First-principles data

crystal	case	theory	remark	result
elementary step CH₃C(CH)O* + * → CH₃C(C)O* + H* on Mo(321)	-	optB88-vdW//rev-vdW-DF2	the same calculation in rev-vdW-DF2 missed its lab check	activation energy (Ea) relative to the adsorbed reactant state 0.43 eV
reaction Ru(dmpd)2* → Ru(dmpd)* + dmpd* on Ru(10-11)	dmpd: 2,4-dimethylpentadienyl	optB88-vdW//rev-vdW-DF2	the same calculation in rev-vdW-DF2 missed its lab check; the path may rise further; only an estimate, as no saddle converged	activation energy (Ea) relative to the adsorbed reactant state 0.61 eV; TS energy vs. gas-phase reactant -0.62 eV